Calculated properties

conversion of adsorbed H2O to adsorbed OH plus adsorbed hydrogen on Ru(10-15) covered beforehand by 0.6 p-cymene per nm², 1.69 nm² cell, cymene: p-cymene
functional: harmonic transition-state theory on rev-vdW-DF2
remark: this method missed its lab check on clean surfaces' barriers; the search may have missed a lower arrangement of the layer
base-10 logarithm of the forward reaction rate constant in s⁻¹ at 200 °C: 7.3
base-10 logarithm of the forward reaction rate constant in s⁻¹ at 300 °C: 8.2
base-10 logarithm of the forward reaction rate constant in s⁻¹ at 400 °C: 8.8
log10 of the reverse rate constant in s⁻¹ at 300 °C, per site at unit coverages: 0.1

chd* → cyclo[CH2CHCHCHCHCH]* + H* on Mo(110) at an I precoverage of 5.3 nm⁻², 1.12 nm² cell, chd: 1,3-cyclohexadiene
functional: harmonic transition-state theory on rev-vdW-DF2
remark: this method missed its lab check on clean surfaces' barriers; the layer rearranges into a higher form than its reference, and a lower one may exist; may be too fast, as any rise to the separated fragments isn't counted
base-10 logarithm of the forward reaction rate constant in s⁻¹ at 200 °C: 12.8
base-10 logarithm of the forward reaction rate constant in s⁻¹ at 300 °C: 13.0
base-10 logarithm of the forward reaction rate constant in s⁻¹ at 400 °C: 13.0

the reaction Rh(acac)(CO)2* → Rh(CH3C(O)CHC(CH2)O)(CO)2* + H* on Rh(100), acac: acetylacetonate
functional: harmonic transition-state theory on RPBE//rev-vdW-DF2
base-10 logarithm of the forward reaction rate constant in s⁻¹ at 200 °C: 9.8
base-10 logarithm of the forward reaction rate constant in s⁻¹ at 300 °C: 10.5
base-10 logarithm of the forward reaction rate constant in s⁻¹ at 400 °C: 10.9
log10 of the reverse rate constant in s⁻¹ at 300 °C, per site at unit coverages: 9.7
log10 of the fraction of gas-phase collisions with the surface that lead to reaction at 300 °C: 0.0

reaction SiH3CH3* → CH3* + SiH3* on Ni/Si-terminated NiSi(111) precovered with 5.2 CH3 per nm², A = 1.16 nm²
functional: harmonic transition-state theory on optB88-vdW//rev-vdW-DF2
remark: the same calculation in rev-vdW-DF2 missed its lab check on clean surfaces' barriers; the barrier may be too high, as the path starts above the reactants' lowest state; the layer rearranges into a higher form than its reference, and a lower one may exist
base-10 logarithm of the forward reaction rate constant in s⁻¹ at 200 °C: -10.3
base-10 logarithm of the forward reaction rate constant in s⁻¹ at 300 °C: -6.9
base-10 logarithm of the forward reaction rate constant in s⁻¹ at 400 °C: -4.4
log10 of the reverse rate constant in s⁻¹ at 300 °C, per site at unit coverages: 0.6
base-10 logarithm of the reaction probability per incident gas molecule at 300 °C, if not blocked by the layer: -18.7